monoclinic BaGaGe<sub>5</sub> (C2, No. 5) was studied in PBEsol, where its formation energy per atom equals -0.2 eV per atom. triclinic (H<sub>3</sub>O)Br·H<sub>2</sub>O (P-1, No. 2) was studied in r2SCAN+rVV10, where its formation energy per atom equals -0.9 eV per atom.